Within r²SCAN + Boltzmann transport with a constant relaxation time, cubic Ca3AuN in Pm-3m, cubic (at the r2SCAN equilibrium geometry) (remark: this method missed its lab check on Hall coefficients for a constant mean free path; the mean Hall coefficient's sign depends on the scattering that is assumed) is found to have an initial slope dρ_H/dB of the ordinary Hall resistivity at 295 K (negative if electron-like) of 0.964 ×10⁻¹⁰ m³/C.

Within PBEsol + Boltzmann transport with a constant mean free path, tetragonal NaSn5 in P-421m, tetragonal (at the r2SCAN equilibrium geometry) (remark: the same calculation in r2SCAN missed its lab check; so anisotropic that a polycrystal's value can lie far from the mean) is found to have an ordinary RH (B ∥ a, B → 0, 295 K) of -16.9 ×10⁻¹⁰ m³/C, an initial slope dρ_H/dB of the ordinary Hall resistivity at 295 K for B ∥ c (negative if electron-like) of -0.257 ×10⁻¹⁰ m³/C and a 295 K ordinary Hall coeff. (low field, avg. over directions, − for electrons, + for holes) of -11.4 ×10⁻¹⁰ m³/C.

Within LAK + Boltzmann transport with a constant mean free path, rhombohedral Ta2Be17 in R-3m, rhombohedral (at the r2SCAN equilibrium geometry) (remark: the same calculation in r2SCAN missed its lab check) is found to have an ordinary RH (B ∥ a, B → 0, 295 K) of 4.03 ×10⁻¹⁰ m³/C, an initial slope dρ_H/dB of the ordinary Hall resistivity at 295 K for B ∥ c (negative if electron-like) of 0.746 ×10⁻¹⁰ m³/C and a 295 K ordinary Hall coeff. (low field, avg. over directions, − for electrons, + for holes) of 2.93 ×10⁻¹⁰ m³/C.

Within r²SCAN + SOC + Boltzmann transport with a constant relaxation time, AlB2-type hafnium diboride (at the r2SCAN equilibrium geometry) (remark: the same calculation in r2SCAN missed its lab check on Hall coefficients for a constant mean free path) is found to have an ordinary RH (B ∥ a, B → 0, 295 K) of -22.3 ×10⁻¹⁰ m³/C, an initial slope dρ_H/dB of the ordinary Hall resistivity at 295 K for B ∥ c (negative if electron-like) of -12.9 ×10⁻¹⁰ m³/C and a 295 K ordinary Hall coeff. (low field, avg. over directions, − for electrons, + for holes) of -19.1 ×10⁻¹⁰ m³/C.

hexagonal BaPtSb in P-6m2, hexagonal was studied in PBEsol + Boltzmann transport with electron-phonon scattering (remark: the same calculation in r2SCAN missed its lab check on Hall coefficients for a constant mean free path; without dispersion, so weakly bound layers or chains may lie too far apart; so anisotropic that a polycrystal's value can lie far from the mean), where its ordinary RH (B ∥ a, B → 0, 295 K) equals 3.26 ×10⁻¹⁰ m³/C, its initial slope dρ_H/dB of the ordinary Hall resistivity at 295 K for B ∥ c (negative if electron-like) equals 5.95 ×10⁻¹⁰ m³/C, its 295 K ordinary Hall coeff. (low field, avg. over directions, − for electrons, + for holes) equals 4.15 ×10⁻¹⁰ m³/C and its Hall mobility μH limited by electron-phonon scattering (T = 295 K, from orientationally averaged quantities) equals 7.6 cm2/V·s.

cubic Mg3TiNi2 in Fd-3m, cubic (at the r2SCAN equilibrium geometry) was studied in r²SCAN + Boltzmann transport with a constant relaxation time (remark: this method missed its lab check on Hall coefficients for a constant mean free path), where its initial slope dρ_H/dB of the ordinary Hall resistivity at 295 K (negative if electron-like) equals 3.74 ×10⁻¹⁰ m³/C.

Within r²SCAN + Boltzmann transport with a constant relaxation time, YPt2In in P63/mmc (r2SCAN structure) (remark: this method missed its lab check on Hall coefficients for a constant mean free path; the mean Hall coefficient's sign depends on the scattering that is assumed) is found to have an ordinary RH (B ∥ a, B → 0, 295 K) of -0.374 ×10⁻¹⁰ m³/C, an initial slope dρ_H/dB of the ordinary Hall resistivity at 295 K for B ∥ c (negative if electron-like) of 1.95 ×10⁻¹⁰ m³/C and a 295 K ordinary Hall coeff. (low field, avg. over directions, − for electrons, + for holes) of 0.400 ×10⁻¹⁰ m³/C.

Within r²SCAN + Boltzmann transport with a constant relaxation time, CsCl-type ScAl (at the r2SCAN equilibrium geometry) (remark: this method missed its lab check on Hall coefficients for a constant mean free path) is found to have an initial slope dρ_H/dB of the ordinary Hall resistivity at 295 K (negative if electron-like) of -1.96 ×10⁻¹⁰ m³/C.